Calculated properties

Compound  Space group  System  Theory  Remark  Result  measured
rock-salt ScN  -  (110)-oriented surface, 11.1 Å film  PBEsol  -  electronic DOS in a window of about ±0.2 eV centered on the Fermi energy 0.069 states/eV per atom  -
trigonal Hg2Cd4S3Se3  #156  Li(i) (q = 0), 36-atom cell  r²SCAN  -  largest displacement of a host atom 0.146 Å  -
briartite (FeCu2GeS4)  -  Fe(Ge) (q = 0), 32-atom cell  PBE  not the ground state  average displacement of first-nearest-neighbor atoms away from the defect site -0.033 Å; largest displacement of a host atom 0.042 Å  -
orthorhombic AlIn2P3  #44  (010)-oriented surface, 12.2 Å film  PBEsol  -  mean distance to the closest neighbouring atom 2.423 Å; slab thickness between the outermost nuclei 10.40 Å; minimum nearest-neighbour distance 2.363 Å  -
monoclinic Mo2TiHfSi4  #6  N(i) (q = 0), 32-atom cell, from the pure elements  vdW-DF-cx  doubtful: it includes the strain energy of another functional's geometry  ΔEf -0.05 eV  -
rock-salt GaN  #225  -  PBE  -  calculated minimum direct band gap 2.341 eV  GaN (wurtzite, P63mc): band gap 3.45 eV (298 K)
monoclinic CaBrCl  #10  -  MS2  doubtful: it includes the strain energy of another functional's geometry  mixing energy relative to CaBr2 and CaCl2 in the Pnnm structure 2.823 meV per atom  -
monoclinic AlSc3Ga2B2N8  #5  -  rev-vdW-DF2  doubtful: it includes the strain energy of another functional's geometry  mixing energy relative to GaAl2BN4 and GaSc2BN4 in the Aem2 structure 102.9 meV per atom  -
triclinic SnSi2CGe2  #1  Bi(Sn) (next to 2 C and 2 Ge), 1 in 6  PBEsol  -  electronic DOS in a window of about ±0.4 eV centered on the Fermi energy 0.163 states/eV per atom  -
In2ScGaAl4O12  P1  -  mBJ  -  harmonic mean of the directional hole effective masses 5.657 mₑ  -
Zr2SnPtS8  C2/m  -  rev-vdW-DF2  doubtful: the cell and its end members may not have kept one structure  mixing energy relative to ZrSnS4 and ZrPtS4 in the Imma structure -8.417 meV per atom  -
Ba2TiSnO6  Fm-3m  neutral Ba vacancy, 30-atom cell  r²SCAN+D3(BJ)  doubtful  total spin magnetic moment of the cell 2 μB  -